First-principles data

decomposition of adsorbed SiH2Br to adsorbed SiH2 and adsorbed Br on the silicon-terminated (10-11) face of hexagonal MoSi2
functional: harmonic transition-state theory on RPBE//rev-vdW-DF2
remark: the surface itself rearranges
log10 of the backward rate constant in s⁻¹ (300 °C, per site at unit coverages): 7.1

surface reaction H2(ad) → 2 H(ad) on Ru(0001) with coadsorbed CH2CHCHCH2 (2.0 nm⁻²), 1.02 nm² surface supercell
functional: harmonic transition-state theory on r2SCAN+rVV10//rev-vdW-DF2
remark: the same calculation in rev-vdW-DF2 missed its lab check on clean surfaces' barriers
log10 of the backward rate constant in s⁻¹ (300 °C, per site at unit coverages): 7.0
log10 of the reaction probability per collision from the gas (300 °C, if the layer doesn't block it): 0.0

PO* → O* + P* on Si-terminated NbSi2(10-12)
functional: harmonic transition-state theory on r2SCAN+rVV10//rev-vdW-DF2
remark: the same calculation in rev-vdW-DF2 missed its lab check on barriers; the surface itself rearranges
log10 of the backward rate constant in s⁻¹ (300 °C, per site at unit coverages): -3.9

elementary step IrCl3* + H* → IrCl2* + HCl* on Ir(111)
functional: harmonic transition-state theory on RPBE//rev-vdW-DF2
remark: a bond is so stretched that an adsorbate may be little more than its pieces; only an estimate, as no saddle converged
log10 of the backward rate constant in s⁻¹ (300 °C, per site at unit coverages): 10.2

the reaction CHC* → C2* + H* on Al/Co-terminated CoAl(110)
functional: harmonic transition-state theory on optB88-vdW//rev-vdW-DF2
remark: the same calculation in rev-vdW-DF2 missed its lab check on barriers; the program warned about an electronic state
log10 of the backward rate constant in s⁻¹ (300 °C, per site at unit coverages): 3.8

O atom transfer from adsorbed WO2Cl to the Si-terminated (112) surface of tetragonal WSi2, leaving WOCl*
functional: harmonic transition-state theory on r2SCAN+rVV10//rev-vdW-DF2
remark: the same calculation in rev-vdW-DF2 missed its lab check on barriers; the surface itself rearranges; the saddle has no imaginary mode on a rigid slab
log10 of the backward rate constant in s⁻¹ (300 °C, per site at unit coverages): 0.6

surface reaction Al(CH3CH(CH2)CH3)2(ads) + TaCl5(ads) → Al(CH3CH(CH2)CH3)2Cl(ads) + TaCl4(ads) on Al-terminated Al3Ta(110)
functional: harmonic transition-state theory on RPBE//rev-vdW-DF2
remark: a pose with a barely broken bond is lower; the program warned about an electronic state
log10 of the backward rate constant in s⁻¹ (300 °C, per site at unit coverages): -1.7

surface reaction SiI3OC(CH3)(CHC(CH3)(O))(ads) → SiI2OC(CH3)(CHC(CH3)(O))(ads) + I(ads) on PtSi(011) with Si termination (b < a < c setting)
functional: harmonic transition-state theory on RPBE//rev-vdW-DF2
remark: the barrier may be too low, as DFT didn't follow the whole path
log10 of the backward rate constant in s⁻¹ (300 °C, per site at unit coverages): -0.1
log10 of the reaction probability per collision from the gas (300 °C): -0.4

the reaction Si2H6* + Cl* → SiH3SiH2* + HCl* on Ru/Si-terminated CsCl-type RuSi(110)
functional: harmonic transition-state theory on rev-vdW-DF2
remark: this method missed its lab check on barriers; a bond is so stretched that an adsorbate may be little more than its pieces
log10 of the backward rate constant in s⁻¹ (300 °C, per site at unit coverages): 13.1

SiH3OC(CH3)(CHC(CH3)(O))* → acac* + SiH3* on Mo(321), acac: acetylacetonate
functional: harmonic transition-state theory on rev-vdW-DF2
remark: this method missed its lab check on barriers; it probably has a faster way to split
log10 of the backward rate constant in s⁻¹ (300 °C, per site at unit coverages): -0.9
log10 of the reaction probability per collision from the gas (300 °C): 0.0

the reaction Al(CH3)2ClF* + TiF3* → Ti(CH3)F3* + Al(CH3)ClF* on Al-terminated Al3Ti(110)
functional: harmonic transition-state theory on optB88-vdW//rev-vdW-DF2
remark: the same calculation in rev-vdW-DF2 missed its lab check on barriers
log10 of the backward rate constant in s⁻¹ (300 °C, per site at unit coverages): -1.8

the reaction Al(CH2CHCH2)(C2H5)* → Al(C2H5)* + CH2CHCH2* on Al/Rh-terminated RhAl(110)
functional: harmonic transition-state theory on RPBE//rev-vdW-DF2
log10 of the backward rate constant in s⁻¹ (300 °C, per site at unit coverages): 6.1

reaction Sc(Cp)* → Sc(cyclo[CCHCHCHCH])* + H* on Al/Sc-terminated Al3Sc(111) precovered with 13.8 Al per nm², 1.16 nm² surface supercell
functional: harmonic transition-state theory on rev-vdW-DF2
remark: this method missed its lab check on clean surfaces' barriers; the surface itself rearranges
log10 of the backward rate constant in s⁻¹ (300 °C, per site at unit coverages): 2.9

the reaction H2* → 2 H* on N-terminated ε-TaN(10-11)
functional: harmonic transition-state theory on rev-vdW-DF2
remark: this method missed its lab check on barriers; it probably has a faster way to split; no saddle, as the path falls straight to the products; a reactant or product has no intact minimum
log10 of the backward rate constant in s⁻¹ (300 °C, per site at unit coverages): 2.1

the reaction W((CH3)3CN)2* + O* → W(CH3C(CH2)(CH3)N)((CH3)3CN)* + OH* on W(110)
functional: harmonic transition-state theory on r2SCAN+rVV10//rev-vdW-DF2
remark: the same calculation in rev-vdW-DF2 missed its lab check on barriers; a ligand is bound by another atom than usual
log10 of the backward rate constant in s⁻¹ (300 °C, per site at unit coverages): 4.4

the reaction SiO* → O* + Si* on Al/Ir-terminated IrAl(110)
functional: harmonic transition-state theory on optB88-vdW//rev-vdW-DF2
remark: the same calculation in rev-vdW-DF2 missed its lab check on barriers; only an estimate, as no saddle converged
log10 of the backward rate constant in s⁻¹ (300 °C, per site at unit coverages): 11.1
log10 of the reaction probability per collision from the gas (300 °C): 0.0

Ni(PF3)4* → Ni(PF3)3* + PF3* on Ni/Si-terminated NiSi(111) with 13.0 Si/nm² preadsorbed, 1.54 nm² surface supercell
functional: harmonic transition-state theory on RPBE//rev-vdW-DF2
remark: the surface itself rearranges; the search may have missed a lower arrangement of the layer
log10 of the backward rate constant in s⁻¹ (300 °C, per site at unit coverages): 5.3
log10 of the reaction probability per collision from the gas (300 °C): -17.1

Rh(c-CCHCHCHCH)(C2H4)2* → Rh(C2H4)2* + c-CCHCHCHCH* on Rh(211)
functional: harmonic transition-state theory on RPBE//rev-vdW-DF2
remark: a pose with a barely broken bond is lower; no saddle, and the path may rise further
log10 of the backward rate constant in s⁻¹ (300 °C, per site at unit coverages): 7.3

elementary step CHOH* → COH* + H* on β-Mo2N(001) (Mo/N termination)
functional: harmonic transition-state theory on optB88-vdW//rev-vdW-DF2
remark: the same calculation in rev-vdW-DF2 missed its lab check on barriers; only an estimate, as no saddle converged
log10 of the backward rate constant in s⁻¹ (300 °C, per site at unit coverages): 5.6

dissociation of adsorbed CH3CNCH2 into CH2CNCH2* and H* on Al-terminated θ-CuAl2(001)
functional: harmonic transition-state theory on optB88-vdW//rev-vdW-DF2
remark: the same calculation in rev-vdW-DF2 missed its lab check on barriers; the surface itself rearranges
log10 of the backward rate constant in s⁻¹ (300 °C, per site at unit coverages): 3.6

Al-terminated γ-TiAl(110) surface reaction TiBr4* + Al(N(CH3)2)2* → TiBr3* + Al(N(CH3)2)2Br*
functional: harmonic transition-state theory on RPBE//rev-vdW-DF2
remark: may include the slab's own magnetism; the program warned about an electronic state; close to its periodic image, so may depend on the cell's size
log10 of the backward rate constant in s⁻¹ (300 °C, per site at unit coverages): 8.6

conversion of adsorbed RuCl4 and adsorbed AlH2 into adsorbed AlH2Cl and adsorbed RuCl3 on Al-terminated RuAl(100)
functional: harmonic transition-state theory on optB88-vdW//rev-vdW-DF2
remark: the same calculation in rev-vdW-DF2 missed its lab check on barriers; a bond is so stretched that an adsorbate may be little more than its pieces
log10 of the backward rate constant in s⁻¹ (300 °C, per site at unit coverages): 1.8

elementary step C2H6_ad → 2 CH3_ad on Si-terminated CoSi2(111)
functional: harmonic transition-state theory on RPBE//rev-vdW-DF2
remark: only an estimate, as no saddle converged
log10 of the backward rate constant in s⁻¹ (300 °C, per site at unit coverages): -6.3
log10 of the reaction probability per collision from the gas (300 °C): -22.5

reaction of adsorbed Si2H6 with adsorbed I to form adsorbed SiH3SiH2 and adsorbed HI on the Si-terminated (10-12) facet of TaSi2
functional: harmonic transition-state theory on RPBE//rev-vdW-DF2
log10 of the backward rate constant in s⁻¹ (300 °C, per site at unit coverages): 10.9

the reaction IrCl3* + SiCl3* → IrCl2* + SiCl4* on Si-terminated IrSi(011) (axes b < a < c)
functional: harmonic transition-state theory on rev-vdW-DF2
remark: this method missed its lab check on barriers; the barrier may be far too high, as the path may not begin at the reactant's lowest pose; the path may not begin at the reactant's pose; further bonds break past the saddle
log10 of the backward rate constant in s⁻¹ (300 °C, per site at unit coverages): 4.9

formation of SiI2OC(CH3)(CHC(CH3)(O))* and I* from SiI3OC(CH3)(CHC(CH3)(O))* on MnP-structured RhSi(011) terminated by Si atoms (axes chosen so that b < a < c)
functional: harmonic transition-state theory on r2SCAN+rVV10//rev-vdW-DF2
remark: the same calculation in rev-vdW-DF2 missed its lab check on barriers
log10 of the backward rate constant in s⁻¹ (300 °C, per site at unit coverages): -7.3
log10 of the reaction probability per collision from the gas (300 °C): 0.0

dissociation of adsorbed CF2O into adsorbed CF2 and O on Co(0001)
functional: harmonic transition-state theory on RPBE//rev-vdW-DF2
log10 of the backward rate constant in s⁻¹ (300 °C, per site at unit coverages): 5.0
log10 of the reaction probability per collision from the gas (300 °C): -13.3

dissociation of adsorbed CH3CH(CH3)NCHCNC(CH3)CH3 into adsorbed CH3CH(CH3)NCHCNC(CH2)CH3 and H on Ni(111)
functional: harmonic transition-state theory on r2SCAN+rVV10//rev-vdW-DF2
remark: the same calculation in rev-vdW-DF2 missed its lab check on barriers; its magnetic state may differ from rev-vdW-DF2's
log10 of the backward rate constant in s⁻¹ (300 °C, per site at unit coverages): 6.0

reaction cyclo[CH(SiI3)CHCHCHCH]* → (Cp)* + SiI3* on Sc/Si-terminated ScSi(010) (axes c < a < b)
functional: harmonic transition-state theory on optB88-vdW//rev-vdW-DF2
remark: the same calculation in rev-vdW-DF2 missed its lab check on barriers; the program warned about an electronic state; it probably has a faster way to split; only an estimate, as no saddle converged; a reactant or product has no intact minimum
log10 of the backward rate constant in s⁻¹ (300 °C, per site at unit coverages): -18.2

cyclo[C(CH2CH3)(SiCl3)CHCHCHCH]* → cyclo[C(CH2CH3)(SiCl2)CHCHCHCH]* + Cl* on the Si-terminated (111) surface of NiSi2
functional: harmonic transition-state theory on RPBE//rev-vdW-DF2
log10 of the backward rate constant in s⁻¹ (300 °C, per site at unit coverages): -3.2
log10 of the reaction probability per collision from the gas (300 °C): -21.8